Formula & Symmetry & Case & Theory & Remark & Result & measured \\
\hline
AgSbSeS2 & Cm & - & HSE06 & doubtful: it includes the strain energy of another functional's geometry & energy relative to the composition-weighted average of AgSbSe$_{3}$ and AgSbS$_{3}$ in their C2/m forms 4.493 meV/atom & - \\
indium gallium aluminum antimonide In$_{3}$Ga$_{2}$AlSb$_{6}$ & P$\bar{4}$m2, no. 115 & substitutional Sn on the In site (Sn$_{In}$) (site 2 of 2), site fraction 1/6 & HSE06 & - & calculated largest spacing between adjacent energy levels near the Fermi level 0.318 eV; calculated HOMO-LUMO energy gap ΔE$_{HL}$ 0.000 eV & - \\
FeCoAl$_{2}$ intermetallic & Fm$\bar{3}$m, no. 225 & - & LDA & - & calculated bandgap 0.00 eV & - \\
Mg$_{6}$InGa$_{5}$ intermetallic & C2/m, no. 12 & (010) face, 19.3 Å slab & mTASK & - & electronic DOS in a window of about ±0.2 eV centered on the Fermi energy 0.332 states/eV per atom & - \\
Yb2CN2O2 & P-3m1 & B substituting for C, 1 in 4 & r2SCAN+SOC & doubtful: it includes the strain energy of another functional's geometry & substitutional energy 0.65 eV & - \\
AlGa$_{3}$N$_{3}$P & Pm, no. 6 & neutral N self-interstitial (N$_{i}$), 32-atom host supercell & revPBE0 & - & calculated HOMO-LUMO energy gap ΔE$_{HL}$ 1.150 eV; M$_{tot}$ per cell 1 μB; largest atomic spin magnetic moment 0.175 μB & - \\
chalcopyrite CdSnP2 & I-42d & Lu substituting for Sn, 1 in 8 & HSE06 & - & calculated largest spacing between adjacent energy levels near the Fermi level 1.405 eV; calculated HOMO-LUMO energy gap ΔE$_{HL}$ 0.000 eV & undoped CdSnP2 (chalcopyrite, I-42d): band gap 1.17 eV (298 K, direct) \\
barium palladium sulfide BaPdS$_{2}$ & Cmcm, no. 63 & (110) face, 11.3 Å slab & r2SCAN & - & E$_{vac}$ − E$_{VBM}$ 3.44 eV & - \\
Na2Li2ZrSO3 & Cm & - & HSE06 & doubtful: the cell and its end members may not have kept one structure & energy relative to the composition-weighted average of Na$_{2}$Li$_{2}$ZrO$_{4}$ and Na$_{2}$Li$_{2}$ZrS$_{4}$ in their C2/m forms 30.72 meV/atom & - \\
CdLiPSe$_{4}$ & I$\bar{4}$, no. 82 & - & PBEsol & - & orientationally averaged effective hole mass (harmonic average) 0.735 m_e; Hill shear modulus 8.05 GPa; Young's modulus E in the Hill approximation 21.56 GPa; elastic constant C$_{11}$ 32.19 GPa; elastic constant C$_{12}$ 13.83 GPa & - \\
radium iridium nickel oxide Ra$_{2}$IrNiO$_{6}$ & Fm$\bar{3}$m, no. 225 & substitutional Cu on the Ni site (Cu$_{Ni}$), site fraction 1/4 & r2SCAN+rVV10 & - & M$_{tot}$ per cell 18.91 μB; largest atomic spin magnetic moment 1.753 μB & - \\
Rb$_{2}$SiS$_{3}$ & C2/m, no. 12 & substitutional Cs on the Rb site (Cs$_{Rb}$) (5-fold site), site fraction 1/12 & HSE06 & doubtful: it includes the strain energy of another functional's geometry & substitutional energy -0.07 eV & - \\
Zr2CuS4 & I41/amd & Au substituting for Cu, 1 in 4 & HSE06 & - & electronic DOS in a window of about ±0.4 eV centered on the Fermi energy 0.309 states/eV per atom & - \\
TaNbWRu intermetallic & F$\bar{4}$3m, no. 216 & (110) face, 6.7 Å slab & r2SCAN & doubtful & electronic DOS in a window of about ±0.2 eV centered on the Fermi energy 0.906 states/eV per atom & - \\
HfPd$_{6}$Zn$_{5}$ intermetallic & Cmmm, no. 65 & (010) face, 6.0 Å slab & PBEsol & - & electronic DOS in a window of about ±0.2 eV centered on the Fermi energy 0.626 states/eV per atom & - \\
MoNi$_{2}$Al intermetallic & P4/mmm, no. 123 & - & MACE-MPA-0 (machine-learned potential) & - & min. optical phonon freq. at Γ (imag. as negative) 119.2 1/cm & - \\
AlGa$_{2}$As$_{2}$Sb & P3m1, no. 156 & substitutional Te on the As site (Te$_{As}$) (site 1 of 4), site fraction 1/12 & r2SCAN & doubtful & substitutional energy 0.76 eV & - \\
silver cobalt fluoride AgCoF$_{4}$ & Cmmm, no. 65 & (010) face, 3.6 Å slab & HSE06 & not the ground state & surface energy σ 0.15 J/m2 & - \\
(100)-oriented In$_{3}$N$_{2}$P surface & Imm2, no. 44 & 7.4 Å slab & r2SCAN & - & surface energy σ 0.97 J/m2 & - \\
(010)-oriented Cd$_{3}$S$_{2}$Se surface & Cc, no. 9 & 10.9 Å slab & HSE06 & - & calculated bandgap 2.27 eV & - \\
magnesium beryllium selenide MgBe$_{2}$Se$_{3}$ & Cc, no. 9 & (010) face, 5.8 Å slab & revTPSS & - & E$_{vac}$ − E$_{VBM}$ 5.72 eV & - \\
MoPt$_{3}$ intermetallic & Pmmm, no. 47 & substitutional Ni on the Pt site (Ni$_{Pt}$) (next to 4 Mo and 8 Pt), doped with 16.7% nickel & HSE06 & - & electronic DOS in a window of about ±0.4 eV centered on the Fermi energy 0.565 states/eV per atom & - \\
tantalum niobium tungsten sulfide TaNb$_{2}$WS$_{8}$ & Imm2, no. 44 & - & r2SCAN+D3(BJ) & - & electronic DOS in a window of about ±0.4 eV centered on the Fermi energy 0.528 states/eV per atom & - \\
Ni$_{6}$Cu$_{5}$Al intermetallic & Immm, no. 71 & substitutional Ag on the Cu site (Ag$_{Cu}$) (site 3 of 3), site fraction 1/15 & SOGGA & - & electronic DOS in a window of about ±0.4 eV centered on the Fermi energy 1.144 states/eV per atom & - \\